Nb15W (Cmmm, #65) was studied in r²SCAN, where its imaginary part of the dielectric constant due to interband transitions at 3 eV equals 19 and its imaginary part of the dielectric constant due to interband transitions at 5 eV equals 23.
Within r2SCAN+U, Li2NiSn3O8 (R-3m, #166) is found to have a per-atom electron population of the occupied Ni(3d) states of 8.2, a Ni 3d-band center vs. VBM (occupied states) of -2.21 eV, a per-atom electron population of the occupied Sn(5s) states of 0.7, a Sn 5s-band center vs. VBM (occupied states) of -6.54 eV, a per-atom electron population of the occupied Sn(5p) states of 0.9 and a Sn 5p-band center vs. VBM (occupied states) of -4.09 eV.
Within r²SCAN, ZrAgZn14 (Amm2) is found to have a Fermi-level density of states of 0.23 per eV per atom.
Within r²SCAN, BaRh2P4 (I4/mmm, #139) is found to have an elastic shear modulus of 57.5 GPa, a modulus of elasticity of 149 GPa, a transverse contraction ratio of 0.29, a calculated density of 5.85 g cm⁻³, a bulk modulus of 119 GPa and a universal elastic anisotropy index of 0.21.
CsGdO2 (P6_3/mmc, #194) was studied in r²SCAN, where its calculated smallest valence-to-conduction band separation at the same k-point equals 3.23 eV.
La6PSe2S3 (C2/m, #12) was studied in r2SCAN+rVV10, where its elastic stiffness C11 equals 185 GPa, its elastic stiffness C12 equals 27.0 GPa, its elastic stiffness C13 equals 32.1 GPa, its elastic stiffness C22 equals 137 GPa, its elastic stiffness C23 equals 82.8 GPa and its elastic stiffness C33 equals 129 GPa.
Within r2SCAN+rVV10, Sb3Te (Cmcm, #63) is found to have a Sb–Sb nearest-neighbor distance of 2.92 Å and a Te–Te nearest-neighbor distance of 3.07 Å.
Within r²SCAN, La6CO5 (C2/m, #12) is found to have a real relative permittivity (n² − k²) at 633 nm of -1.2 and a dielectric loss factor ε″ at 633 nm wavelength of 2.8.
Within HSE, C8H9BF5NS (P-1, #2) is found to have a calculated band gap of 4.76 eV.
KCu4Se3 (P4/mmm, #123) was studied in r²SCAN, where its Fermi-level density of states equals 0.37 per eV per atom.
Tl2AgFeF6 (R-3, #148) was studied in r2SCAN+U, where its absolute local spin moment on Fe including SOC equals 4.06 μB.
Hf2Fe3Ir (R-3m, #166) was studied in r²SCAN, where its site-projected magnetic moment of Hf equals -0.38 μB, its site-projected magnetic moment of Fe equals 2.68 μB and its site-projected magnetic moment of Ir equals 0.41 μB.